Calculated properties

With r²SCAN + T-matrix and Boltzmann transport, we obtain for Gd on the Zn site in rhombohedral indium gallium zinc oxide (ZnInGaO₄) (R3m) (ordered model, charge +1, no free-carrier scattering, 1e20 defects/cm³, averaged over directions) (remark: this method missed its lab check on dopants that give free carriers; the defect's scattering is probably a little low; the real, disordered material conducts heat much less well) a phononic thermal conductivity k_ph at 200 K of 24.3 W/m·K, a phononic thermal conductivity k_ph at 400 K of 12.2 W/m·K and a phononic thermal conductivity k_ph at 600 K of 8.25 W/m·K.